CH2CC* → CHCC* + H* over the clean Al-terminated D023-ZrAl3(110) surface by harmonic transition-state theory on RPBE//rev-vdW-DF2 (remark: a lower minimum than the products' lies just after the saddle) → log10 of the backward rate constant in s⁻¹ (300 °C, per site at unit coverages) 3.0